Simulation summary

CaV3O6 [P21/c] / r2SCAN+U / shear modulus G 87 GPa / elastic modulus 222 GPa